First-principles data

tetragonal SrCrO₃ (P4/mmm, no. 123) by r²SCAN => volume per atom 11.1 Å3/atom
RaBaF4 (R-3m) by DD-r2SCANH with spin-orbit coupling => Eg^dir − Eg (DD-r2SCANH) 0.27 eV
monoclinic Mo₅O₁₄Cl₂ (Pc, no. 7) by r2SCAN+rVV10 => calculated density 4.13 g/cm^3, energy above the lowest-energy combination of other phases 7 meV per atom, cohesive energy per atom 5.44 eV/atom
tetragonal LiAg₂NbSe₄ (P4̄2m, no. 111) by r²SCAN => E_form -0.73 eV/atom
rhombohedral Cs₃Cu₃Sb₂ (R3̄m, no. 166) by HSE06 => calculated smallest direct gap 1.94 eV
MnRhSi (P-62m) by r²SCAN => magnetic moment per atom 1.33 μB per atom
AsCl5 (P1) by r2SCAN+D3 => volume per atom 31.6 Å3/atom
NaFeO2 (I-42d) by r2SCAN+U => calculated smallest direct gap 3.62 eV
Bi2Se3 (C2/m) by HSE06+D3 => calculated electronic band gap 1.28 eV; vs lab value: Bi2Se3 (tetradymite, R-3m): band gap = 0.27 eV (298 K)
tetragonal Fe₃GeN (I4/mcm, no. 140), spin polarisation off by r²SCAN => E_form 0.24 eV/atom
monoclinic Cs₃CoO₃(O₂) (C2/m, no. 12) by r2SCAN+U => magnetic moment per atom 0.11 μB per atom
tetragonal Zr₄Mn₅Co₇Ir₄ (I4̄, no. 82) by r²SCAN => E_form -0.41 eV/atom